DFT (PBEsol) gives the (1 1 0) surface of Au3 Sb1 Sn2 (C2/c, No. 15) (thickness t = 13.1 Å) a work function Φ of 4.5 eV.
DFT-LDA gives the (11-20) surface of CaMgAu2 (R-3m) (7.0 Å film) a work function Φ of 3.4 eV.
r2SCAN meta-GGA gives a (001) slab of Bi2 Ni3 Te2 (~12 Å thick, indexed on the ordered crystal's axes) a work function Φ of 4.3 eV.
PBEsol+SOC predicts that the (1 0 0) surface of Fe7 Mn1 (I4/mmm, No. 139) (thickness t = 3.9 Å) (remark: doubtful) has a work function Φ of 4.9 eV.
HSE06 hybrid DFT predicts that the (1 0 0) surface of Ca1 Pd2 Zn2 (I4/mmm, No. 139) (thickness t = 8.2 Å) has a work function Φ of 3.7 eV.
BEEF-vdW gives the (10-10) surface of D019 TiCo3 (P63/mmc) (8.7 Å film) (remark: doubtful) a work function Φ of 4.4 eV.
DFT (PBEsol) gives the (110) surface of AgCd (Pm-3m) (9.4 Å film) (remark: doubtful: the cells may differ in a second way, such as a distortion that only some of them made, so their differences needn't come from the stated change) a work function Φ of 4.5 eV.
HSE06 hybrid DFT predicts that the (1 1 0) surface of Co1 Ga4 Sc5 (P4/mmm, No. 123) (thickness t = 6.8 Å) (remark: doubtful) has a work function Φ of 4.0 eV.
DFT (PBEsol) gives the (1 0 0) surface of Au7 Pd5 (C2/m, No. 12) (thickness t = 12.8 Å) a work function Φ of 5.3 eV.
vdW-DF2 gives a (112̄0) slab of Ga1 Ti1 Zn1 (~8 Å thick, outermost Ga replaced by Al) a work function Φ of 4.7 eV.
r2SCAN meta-GGA predicts that the (100) surface of FePtNi (C2) (8.5 Å film) has a work function Φ of 4.9 eV.
GAM gives the (1 1 0) surface of Al1 Fe1 Mn1 Ti1 (F4̄3m, No. 216) (thickness t = 8.2 Å) (remark: doubtful) a work function Φ of 4.4 eV.
WC predicts that the (1 0 0) surface of Au4 Cu3 (I4/mmm, No. 139) (thickness t = 5.8 Å) has a work function Φ of 4.8 eV.
DFT-LDA gives the (0 0 1) surface of Al8 Au1 (I4/mmm, No. 139) (thickness t = 6.0 Å) a work function Φ of 4.7 eV.
HISS predicts that the (0 1 0) surface of Mo2 Ni1 W3 (Amm2, No. 38) (thickness t = 8.1 Å) has a work function Φ of 4.1 eV.
HSE06 hybrid DFT predicts that a (100) film of W2Pt4Ni3 (about 8 Å thick (on the ordered crystal's own axes), with Co for the outermost Ni) (remark: doubtful: the result may owe much to the strain of another method's geometry) has a work function Φ of 4.3 eV.